Calculated properties

When a neutral O vacancy (next to 1 Mo) in Sr4MoAlO8 (Cmmm) (28-atom cell) is calculated with HSE, the N(E) within ~0.4 eV of E_F is 0.004 states/eV per atom and the total spin moment per cell is 4 μ_B. When a neutral molybdenum vacancy (VMo) (14-fold site) in intermetallic Ti2TaMo6 (C2/m) (27-atom cell) is calculated with r²SCAN, the N(E) within ~0.4 eV of E_F is 0.922 states/eV per atom. When lead incorporated on the indium sublattice (PbIn) (site 2 of 4) in intermetallic RhIn5 (Pmma) (1 in 20) is calculated with vdW-DF-cx, the N(E) within ~0.4 eV of E_F is 0.369 states/eV per atom. When gallium incorporated on the silicon sublattice (GaSi) in Ti2CSi (P63/mmc) (25% Ga) is calculated with mBEEF, the N(E) within ~0.4 eV of E_F is 0.371 states/eV per atom. We ran HISS on LaAuGe (P-6m2) and found that its N(E) within ~0.4 eV of E_F is 0.415 states/eV per atom. When Ir substituting for Pt in LaPtAl (Pnma) (1 in 8) is calculated with r²SCAN+SOC, the N(E) within ~0.4 eV of E_F is 0.453 states/eV per atom. We ran LDA on a neutral tin self-interstitial (Sn_i) in Sn4Bi2P (tin bismuth phosphide) (R-3m) (28-atom cell) and found that its N(E) within ~0.4 eV of E_F is 0.418 states/eV per atom. When a neutral carbon vacancy (VC) (next to 1 Mo, 2 Ti and 3 Zr) in Zr2TiMoC4 (zirconium titanium molybdenum carbide) (C2/m) (32-atom cell) is calculated with GGA-PBEsol, the N(E) within ~0.4 eV of E_F is 0.311 states/eV per atom.